Crystal	Symmetry	Case	Theory	Remark	Result
dissociation of aqueous [Ru(CH3N5)(OH)(H2O)4]²⁺ into [Ru(CH3N5)(OH)2(H2O)3]⁺ and H⁺	-	ligand, in any protonation state: 5-aminotetrazolate	ωB97M-V/SMD//B3LYP-D4 with 12 explicit outer waters	this method missed its lab check; the method's mean absolute error on like measurements is 1.6 log units	pKa at 25 °C 4.3; standard Gibbs energy of reaction at 25 °C 24.4 kJ/mol
HfF4(100) slab	-	top Hf atom (originally bonded to 6 F) carrying 2 HCOO (the surface has 2 F fewer), 1.52 nm² supercell	r2SCAN+rVV10	-	Bader charge of the Hf atom 2.89 e; total Bader charge of the ligands -1.32 e; outward displacement of the Hf atom 0.01 Å; length of the Hf atom's shortest bond to the surface 2.05 Å; number of the Hf atom's remaining bonds to the surface 5
one magnesium adatom on free-standing graphene bearing a Stone-Wales defect	-	-	RPBE on r2SCAN+rVV10 geometries	the same calculation in r2SCAN+rVV10 missed its lab check	binding energy (at its deepest site, against the free atom, positive if bound) -0.46 eV; energy relative to the free atom (at the transition state for passing through) 5.44 eV; energy relative to an adatom on the pristine sheet (at its deepest site) 0.41 eV; energy relative to an adatom on the pristine sheet (at the transition state for passing through) 5.38 eV
Mo(111) surface reaction step Al(CH3)3Cl(s) + MoO2Cl(s) → Al(CH3)2Cl(s) + MoO2(CH3)Cl(s), with (s) denoting an adsorbed surface species	-	-	optB88-vdW//rev-vdW-DF2	this method puts whole depositions too far uphill	reaction energy (each species adsorbed separately) -1.00 eV
ruthenium metal	P6_3/mmc	F atom adsorption on the (0001) surface, unreconstructed vicinal (01-19) surface, close-packed A-type step (square microfacet), alternating A and B steps, average terrace width 10.5 Å, one F per 8.1 Å of step length, F at a step site bound to 2 step-edge Ru	GGA-PBEsol	not checked against measurements	energy relative to its best terrace site -0.54 eV
VOCl3 + H2O → V(OH)2Cl3 (addition, gas phase)	-	-	ωB97M-V//ωB97X-D3(BJ)	not checked against measurements	reaction enthalpy at 298 K 81.7 kJ/mol; Gibbs energy of reaction at 100 °C and 1 bar 139.4 kJ/mol; Gibbs energy of reaction at 200 °C and 1 bar 154.9 kJ/mol; Gibbs energy of reaction at 300 °C and 1 bar 170.2 kJ/mol; Gibbs energy of reaction at 400 °C and 1 bar 185.3 kJ/mol
4H-carborundum	-	V_Si-N_C associate, 4H polytype, charge -1, spin 1, on the hexagonal site of C and the quasi-cubic site of Si, about Cs symmetry, nucleus: Si with 4 C at 1.82 to 1.90 Å, 1.82 Å from the atom with the most spin, mean of 2 alike, the higher in isotropic coupling's size of 2 such	PBEsol on HSE06 geometries	-	net spin on the atom (in its Voronoi cell) 0.011 electrons
bare TiN(100)	-	reaction InCp → In* + C5H5* (InCp = (cyclopentadienyl)indium), 1.16 nm² cell	r2SCAN+rVV10	-	In-C distance at the transition state (a bond that the reaction breaks, shortest of 5) 2.61 Å; In-C distance at the transition state (a bond that the reaction breaks, longest of 5) 3.73 Å; lower bound on the transition state's imaginary frequency 38 cm-1; zero-point correction to the transition-state energy (relative to the separated reactants) -0.02 eV
vapor-phase conversion of Al(CH3)3 and AlI3 into Al(CH3)2I and Al(CH3)I2 by exchange of ligands	-	-	ωB97M-V//ωB97X-D3(BJ)	not checked against measurements	reaction enthalpy at 298 K -31.2 kJ/mol; Gibbs energy of reaction at 100 °C and 1 bar -41.7 kJ/mol; Gibbs energy of reaction at 200 °C and 1 bar -44.7 kJ/mol; Gibbs energy of reaction at 300 °C and 1 bar -47.7 kJ/mol; Gibbs energy of reaction at 400 °C and 1 bar -50.8 kJ/mol
OH-terminated amorphous SiO2 (4.1 OH nm⁻²)	-	reaction O-H* + AlMe2(OiPr) → O-AlMe(OiPr)* + CH4 (AlMe2(OiPr) = isopropoxodimethylaluminium) at a full inhibitor layer of (dimethylamino)trimethylsilane (bound by SiMe3(NMe2) + H* → SiC3H9* + C2H7N; 2.8 per nm²), 10 Pa gas pressure, 1.45 nm² cell	transition-state theory on rev-vdW-DF2//r2SCAN+rVV10	not checked against measurements; one patch of a glass that a learned potential made; the slab has a lower form; with estimated vibrations	log10 of the rate constant of the reaction from the adsorbed state in s⁻¹ (250 °C) 0.5
reaction Ta(N(CH3)2)2N* → Ta(N(CH3)2)2* + N* on N-terminated ε-TaN(10-11)	-	-	harmonic transition-state theory on r2SCAN+rVV10//rev-vdW-DF2	the same calculation in rev-vdW-DF2 missed its lab check on barriers; the saddle has no imaginary mode on a rigid slab	log10 of the forward rate constant in s⁻¹ (200 °C) -5.5; log10 of the forward rate constant in s⁻¹ (300 °C) -2.2; log10 of the forward rate constant in s⁻¹ (400 °C) 0.1; log10 of the backward rate constant in s⁻¹ (300 °C, per site at unit coverages) 9.2
bare Rh(111)	-	surface Rh atom (bonded to 9 Rh, and to O of the adsorbate; 0.1 Å above the adsorbate-free surface's top heavy atom; one of 2 alike) beside intact adsorbed hexafluoroacetylacetone (enol), coverage 1.01 per nm²	r2SCAN on r2SCAN+rVV10 geometries	-	Bader charge of Rh (ground state) 0.09 e; Bader charge of Rh (with the core hole, counting its charge) -0.03 e; range of the initial-state Rh 3d5/2 shifts over the like atoms (highest less lowest) 0.24 eV
amorphous SiBCN with 8% H (modelled as Si28B24N54C8H10)	-	one H2O molecule, at one cell's bottleneck, in a ring of 4 Si, 5 B and 9 N atoms, centred 1.78 Å from the nearest atom of the undisturbed glass, closest contact O to H 1.86 Å	r2SCAN+rVV10	the glass is a bond-switching model; for the intact gas, which may also react with the glass; a lower path may be missing	length of the hop over the barrier 3.6 Å; largest net move of an atom of the glass in the hop over the barrier 0.4 Å; barrier of that single hop from its shallower side (at coarser settings) 0.50 eV; barrier of that single hop from its deeper side (at coarser settings) 0.57 eV
amorphous In-Ga-Zn oxide (In:Ga:Zn = 2:3:1)	-	O atom (bonded to 1 In and 2 Ga; 3.84 Å from the defect) at interstitial H (charge +1; as a hydroxyl; nearest metals Ga at 2.4 Å, In at 2.4 Å, Zn at 2.5 Å, Ga at 2.6 Å and Ga at 2.9 Å)	r²SCAN	not checked against measurements; a learned potential made the glass; without the cell's charged background, about 0.2 eV higher per unit of positive charge; with the core hole its sign may differ	initial-state O 1s binding-energy shift (relative to its element's mean in the defect-free film) 0.45 eV; initial-state O 1s binding-energy shift (relative to the same atom without the defect) 0.38 eV
alpha-aluminum trifluoride	-	Be_Al	DD-RSH-CAM	a lower state may be missing; this method missed its lab check on levels	emission width at 300 K (electron capture at charge 0) 1.04 eV
near-interface oxygen vacancy in a-Al2O3/a-InGaZn4O7	-	6.7 Å into the amorphous InGaZn4O7 from interface 2, total charge 0, reaction: the O vacancy + H2 → 2 H on its cations	HISS	one path at one site in one model; not checked against measurements	energy of the initial state relative to the neutral site alone and H2 in the gas 0.70 eV; energy of the transition state relative to the neutral site alone and H2 in the gas 1.61 eV